First-principles data

With r²SCAN, we obtain for Ba₆CaMg [I4/mmm] (remark: doubtful: it relaxed to a cell whose proportions differ from the given one's by over 8%) a near-Fermi-level density of states (DOS, window half-width ≈ 0.2 eV) of 1.489 states/eV per atom, a GH of 4.92 GPa, a modulus of elasticity (Hill average) of 12.54 GPa, an elastic tensor component C11 of 15.89 GPa, an elastic tensor component C12 of 3.70 GPa and an elastic tensor component C13 of 8.43 GPa.
Calculations on the (001) surface plane of BaIrP [Cmce] (11.5 Å film) with HSE06 yield a near-Fermi-level density of states (DOS, window half-width ≈ 0.2 eV) of 0.465 states/eV per atom.
Calculations on BaIrGaO6 [P312] with LDA yield a near-Fermi-level density of states (DOS, window half-width ≈ 0.2 eV) of 0.618 states/eV per atom.
With r2SCAN+SOC, we obtain for the (010) surface plane of ordered Hf₀.₅Zr₁.₅N [Amm2] (3.8 Å film) a near-Fermi-level density of states (DOS, window half-width ≈ 0.2 eV) of 0.827 states/eV per atom.
Calculations on the (100) surface plane of ZrTiSn [I4/mmm] (7.9 Å film) with GAM yield a near-Fermi-level density of states (DOS, window half-width ≈ 0.2 eV) of 1.109 states/eV per atom and a spin polarisation in the vicinity of the Fermi level of 6.54 %.
With r²SCAN, we obtain for HfTa₂MoC₄ [C2/m] a near-Fermi-level density of states (DOS, window half-width ≈ 0.2 eV) of 0.370 states/eV per atom.
With HSE06, we obtain for the (100) surface plane of Zr₃Se₂ [I4/mmm] (5.5 Å film) (remark: doubtful) a near-Fermi-level density of states (DOS, window half-width ≈ 0.2 eV) of 0.491 states/eV per atom.
Calculations on the (110) surface of ZrCoNiZn [F-43m] (4.2 Å film) with HSE06 (remark: doubtful) yield a near-Fermi-level density of states (DOS, window half-width ≈ 0.2 eV) of 0.488 states/eV per atom.